- WMoGe2Si2 (Cm): HSE12s+SOC theoretical bandgap 0.00 eV
- MgZnSi2N4 (I-4): HSE theoretical bandgap 4.62 eV